## Cu, -2.25% biaxial strain in the (001) plane, other dimensions held
ADP (force field) results
energy relative to the unstrained cell: 11.49 meV/atom
mean in-plane stress, positive in tension: -7.298 GPa

## wurtzite BP, +3% uniaxial strain along [0001], other dimensions held
PBEsol results
energy relative to the unstrained cell: 14.09 meV/atom
uniaxial stress, positive in tension: 12.69 GPa

## L10 TiAl, +1% uniaxial strain along [110]
PET-OMat-S (machine-learned potential) results
energy relative to the unstrained cell: 0.598 meV/atom
uniaxial stress, positive in tension: 1.139 GPa

## antifluorite Na2Se (space group Fm-3m), +2% biaxial strain in the (110) plane, other dimensions held
PET-OMat-S (machine-learned potential) results
energy relative to the unstrained cell: 3.994 meV/atom
mean in-plane stress, positive in tension: 1.077 GPa

## antifluorite Li2Te, -1.2% uniaxial strain along [111]
PET-OMAD-S+D3(BJ) (machine-learned potential) results
energy relative to the unstrained cell: 0.463 meV/atom
uniaxial stress, positive in tension: -0.593 GPa

## ordered Ge0.25Si0.75 (space group P3m1), +1.6% biaxial strain in the (0001) plane
PBEsol results
energy relative to the unstrained cell: 6.842 meV/atom
mean in-plane stress, positive in tension: 3.236 GPa

## BaHgO2 (space group R-3m), -0.5% biaxial strain in the (0001) plane
LDA results
energy relative to the unstrained cell: 0.244 meV/atom
mean in-plane stress, positive in tension: -0.363 GPa

## rocksalt NaF (space group Fm-3m), +0.5% biaxial strain in the (001) plane
PET-MAD-S 1.6+D3(BJ) (machine-learned potential) results
energy relative to the unstrained cell: 0.270 meV/atom
mean in-plane stress, positive in tension: 0.704 GPa